Simulation summary

monoclinic TaVSe₃ [C2/m] / r2SCAN+rVV10 / elastic modulus c46: 1.8 GPa